Simulation summary

formula	space group	system	method	remark	result
low-cristobalite SiO2 (101) facet terminated by single silanols at 4.9/nm²	-	Cl atom (in CHCl2HfO2; bonded to Hf; one of 2 alike) of the adsorbed product of the step O-HfCl3* + HCOOH → O-HfCl2(O2CH)* + HCl (earlier: HfCl4 binds at O-H and loses Cl as HCl), coverage 0.61 per nm²	r²SCAN on r²SCAN+rVV10 geometries	the product may have lower forms	atoms-in-molecules (AIM) charge on Cl in the ground state -0.60 e; net Bader charge of the core-ionized chlorine atom, core-hole charge included 0.12 e; extra electrons in the adsorbate's Bader volumes with the core hole relative to the ground state (overestimate of charge transfer) 0.15; initial-state ΔBE(Cl 2p3/2) range across like atoms (max − min) 0.25 eV
uncovered (0001) face of ruthenium	-	Cl atom (in Cl3W; bonded to W) of the adsorbed product of the step WCl4* → WCl3* + Cl* (earlier: WCl5 dissociates at its bond to Cl), coverage 0.99 per nm²	r²SCAN on r²SCAN+rVV10 geometries	the product may have lower forms	atoms-in-molecules (AIM) charge on Cl in the ground state -0.55 e; net Bader charge of the core-ionized chlorine atom, core-hole charge included 0.01 e; extra electrons in the adsorbate's Bader volumes with the core hole relative to the ground state (overestimate of charge transfer) 0.88
H–Si(111) (one Si–H bond per top-layer atom)	-	Cl atom (bonded to Si of the surface; one of 2 alike) of reacted Cl2 (split into 2 × Cl (on Si)), coverage 0.87 per nm²	r²SCAN on r²SCAN+rVV10 geometries	other products may be lower	atoms-in-molecules (AIM) charge on Cl in the ground state -0.74 e; net Bader charge of the core-ionized chlorine atom, core-hole charge included -0.03 e; extra electrons in the adsorbate's Bader volumes with the core hole relative to the ground state (overestimate of charge transfer) 0.25; initial-state ΔBE(Cl 2p3/2) range across like atoms (max − min) 0.27 eV
clean Si-Co-Si trilayer-terminated CoSi2(111)	-	Cl atom (bonded to In) of intact adsorbed InCl3, coverage 0.91 per nm²	r²SCAN on r²SCAN+rVV10 geometries	at best metastable, as a reacted form is lower	atoms-in-molecules (AIM) charge on Cl in the ground state -0.55 e
(-111)-oriented monoclinic HfO2 after surface hydroxylation (2.3 × 10¹⁴ terminal and 2.3 × 10¹⁴ bridging OH groups/cm²)	-	Cl atom (bonded to Ta, and to Hf of the surface; Cl-Ta 2.48 Å, Cl-surface Hf 2.62 Å) of intact adsorbed TaCl5, coverage 0.76 per nm²	r²SCAN on r²SCAN+rVV10 geometries	a bond of the surface opens	atoms-in-molecules (AIM) charge on Cl in the ground state -0.61 e; net Bader charge of the core-ionized chlorine atom, core-hole charge included 0.04 e; extra electrons in the adsorbate's Bader volumes with the core hole relative to the ground state (overestimate of charge transfer) 0.18
bare RuAl (110) substrate	-	Cl atom (bonded to Mo, and to Ru of the surface; one of 4 alike) of intact adsorbed MoCl5, coverage 1.00 per nm²	r²SCAN on r²SCAN+rVV10 geometries	at best metastable, as a reacted form is lower	atoms-in-molecules (AIM) charge on Cl in the ground state -0.49 e; net Bader charge of the core-ionized chlorine atom, core-hole charge included -0.01 e; extra electrons in the adsorbate's Bader volumes with the core hole relative to the ground state (overestimate of charge transfer) 0.70
β-Si3N4(0001) slab terminated by 6.0 NH2 and 6.0 NH per square nanometer of surface	-	Cl atom (bonded to Al; one of 3 alike) of intact adsorbed AlCl3, coverage 0.67 per nm²	r²SCAN on r²SCAN+rVV10 geometries	-	atoms-in-molecules (AIM) charge on Cl in the ground state -0.82 e; net Bader charge of the core-ionized chlorine atom, core-hole charge included 0.01 e; extra electrons in the adsorbate's Bader volumes with the core hole relative to the ground state (overestimate of charge transfer) 0.09; initial-state ΔBE(Cl 2p3/2) range across like atoms (max − min) 0.16 eV
Ir(111), with a quarter layer of O in fcc hollows (2×2)	-	Cl atom (bonded to Cl, and to Ir of the surface) of intact adsorbed Cl2, coverage 0.98 per nm²	r²SCAN on r²SCAN+rVV10 geometries	at best metastable, as a reacted form is lower	atoms-in-molecules (AIM) charge on Cl in the ground state -0.08 e; net Bader charge of the core-ionized chlorine atom, core-hole charge included 0.14 e; extra electrons in the adsorbate's Bader volumes with the core hole relative to the ground state (overestimate of charge transfer) 0.95
orthorhombic NiSi	No. 62	chlorine interstitial, most stable site, Cl takes a site of Si and pushes that atom out, Cl next to 6 Ni and 3 Si, one Si atom moved from its own site to a site of Ni, host Ni displaced off the lattice sites	DFT (r2SCAN)	-	Cl Bader charge -0.58 e; volume of the Cl atom's Bader basin 15.6 Å3
bare α-Al2O3(0001)	-	Cl atom (bonded to Si; one of 2 alike) of intact adsorbed SiHCl3, coverage 0.73 per nm²	r²SCAN on r²SCAN+rVV10 geometries	at best metastable, as a reacted form is lower; a bond of the surface opens	atoms-in-molecules (AIM) charge on Cl in the ground state -0.72 e; net Bader charge of the core-ionized chlorine atom, core-hole charge included 0.03 e; extra electrons in the adsorbate's Bader volumes with the core hole relative to the ground state (overestimate of charge transfer) 0.14
bare TiN (100) substrate	-	Cl atom (bonded to Al, and to Ti of the surface) of intact adsorbed AlMe2Cl, coverage 0.86 per nm²	r²SCAN on r²SCAN+rVV10 geometries	-	atoms-in-molecules (AIM) charge on Cl in the ground state -0.82 e
bare NiAl(110)	-	Cl atom (in Cl3Si; bonded to Si, and to Al of the surface) of reacted SiCl4 (split into Cl3Si (on Al and Ni) and Cl (on Al and Ni)), coverage 1.08 per nm²	r²SCAN on r²SCAN+rVV10 geometries	other products may be lower	atoms-in-molecules (AIM) charge on Cl in the ground state -0.79 e; net Bader charge of the core-ionized chlorine atom, core-hole charge included -0.11 e; extra electrons in the adsorbate's Bader volumes with the core hole relative to the ground state (overestimate of charge transfer) 0.59
orthorhombic TiSi2	No. 70	Cl_i diffusion, at rest Cl takes a site of Si and pushes that atom out, at the highest saddle for diffusion in three dimensions, Cl next to 4 Si and 4 Ti, host Si displaced off the lattice sites	DFT (r2SCAN)	-	Cl Bader charge -1.01 e; volume of the Cl atom's Bader basin 16.3 Å3
bare rutile TiO2(110)	-	Cl atom (in Cl3Hf; bonded to Hf, and to Ti of the surface; one of 2 alike) of the adsorbed product of the step HfCl4 → HfCl3* + Cl*, coverage 0.87 per nm²	r²SCAN on r²SCAN+rVV10 geometries	the product may have lower forms	atoms-in-molecules (AIM) charge on Cl in the ground state -0.64 e; net Bader charge of the core-ionized chlorine atom, core-hole charge included 0.05 e; extra electrons in the adsorbate's Bader volumes with the core hole relative to the ground state (overestimate of charge transfer) 0.23; initial-state ΔBE(Cl 2p3/2) range across like atoms (max − min) 0.06 eV
AlN(10-10) with one OH on each surface Al atom and one H on each surface N atom	-	Cl atom (in ClMoO2; bonded to Mo) of the adsorbed product of the step O-H* + MoO2Cl2 → O-MoO2Cl* + HCl, coverage 1.08 per nm²	r²SCAN on r²SCAN+rVV10 geometries	the surface is metastable, as it has a lower form; the product may have lower forms	atoms-in-molecules (AIM) charge on Cl in the ground state -0.53 e; net Bader charge of the core-ionized chlorine atom, core-hole charge included 0.12 e; extra electrons in the adsorbate's Bader volumes with the core hole relative to the ground state (overestimate of charge transfer) 0.21
uncovered (0001) face of cobalt	-	Cl atom (bonded to 3 Co of the surface; one of 2 alike) of reacted Si(nPr)Cl3 (split into C3H7ClSi (on Co) and 2 × Cl (on Co)), coverage 1.19 per nm²	r²SCAN on r²SCAN+rVV10 geometries	other products may be lower	atoms-in-molecules (AIM) charge on Cl in the ground state -0.56 e; net Bader charge of the core-ionized chlorine atom, core-hole charge included -0.05 e; extra electrons in the adsorbate's Bader volumes with the core hole relative to the ground state (overestimate of charge transfer) 0.59; initial-state ΔBE(Cl 2p3/2) range across like atoms (max − min) 0.08 eV
amorphous InGaZnO4 with 6.9 OH per nm²	-	Cl atom (bonded to Zn; accepting 2 H bonds from O) of intact adsorbed ZnCl2, coverage 0.86 per nm²	r²SCAN on r²SCAN+rVV10 geometries	one small patch, and a learned potential made the glass; the surface is metastable, as it has a lower form; a bond of the surface opens	atoms-in-molecules (AIM) charge on Cl in the ground state -0.66 e; net Bader charge of the core-ionized chlorine atom, core-hole charge included 0.06 e; extra electrons in the adsorbate's Bader volumes with the core hole relative to the ground state (overestimate of charge transfer) 0.21